First-principles data

formula; space group; system; method; calculated optical absorption edge minus bandgap [eV]; polarization anisotropy of the absorption onset [eV]; α(589 nm) [per μm]; maximum theoretical power conversion efficiency (PCE) of a solar absorber layer 500 nm thick [%]
NaLiBe2As2; P4/nmm; gap: HSE06, wavelength: 589, thickness: 500; an independent-particle absorption spectrum (r²SCAN+rVV10, shifted to HSE06's gap); 0.88; 0.12; 0.19; 9.6